Simulation summary

Compound & Symmetry & Method & Calculated band gap [eV] \\
\hline
Ti4CrMoNi2 & P4/mmm & MS-B86bl & 0.00 \\